r2SCAN predicts that Sc₄RuRh in No. 123 has an ε″ (interband, 0.5 eV) of 73, an ε″ (interband, 0.75 eV) of 42, an ε″ (interband, 1 eV) of 32, an ε″ (interband, 1.25 eV) of 24, an ε″ (interband, 1.5 eV) of 21 and an ε″ (interband, 2 eV) of 13.